Calculated properties

N12 gives Ti9Al4Ga2 in #8 (remark: doubtful: it includes the strain energy of another functional's geometry) an energy of mixing from Ti3Al2 and Ti3Ga2 in the R-3m structure of 5.109 meV/atom.